Computed values

r2SCAN+rVV10 gives clean Si-Co-Si trilayer-terminated CoSi2(111) with adsorbed SiCl4 (coverage 0.91 per nm², intact) (remark: at best metastable, as a reacted form is lower in r2SCAN+rVV10) a smallest interatomic distance between non-bonded adsorbate Cl and surface Si atoms of 3.87 Å and a largest change in d(Si–Cl) from the free to the adsorbed molecule of 0.002 Å.